compound  symmetry  system  theory  theoretical smallest direct gap [eV]
Cs2PdH4  P42/mnm  (100) surface, 6.1 Å film  BEEF-vdW  2.565
(11-20) YAlCO surface  P6_3mc  5.1 Å slab  r2SCAN  0.877
KCdSbCl6  P312  (11-20) surface, 10.3 Å film  HSE06  4.373
(010) CuIn2Se3Cl surface  Cm  4.1 Å slab  LDA  0.991
(010) Ga3Al2P4Sb surface  Cm  7.9 Å slab  HSE06  1.998
ordered Rb0.5Li0.5Cl  P4/nmm  -  HSE06  6.446
InAl4As3Sb2  Cm  (010) surface, 4.2 Å film  r2SCAN  2.051
(100) MgAg2GeTe4 surface  I-42m  9.5 Å slab  HSE06  0.958